Calculated properties

Formula & Symmetry & Case & Method & Mean IS (rel. to Ir-189 source) [mm/s] \\
\hline
Yb4Os7Ge6 & Im-3m & 189Os Mössbauer spectrum & r2SCAN & -0.04 \\